Simulation summary

hybrid DFT (HSE06) gives CsNbWO5F2 in P21 a theoretical band gap of 3.58 eV.
DFT (r2SCAN) gives AgFeS2 (silver iron sulfide) in Pna21 a shear modulus of 16 GPa and a Young's modulus of 44 GPa.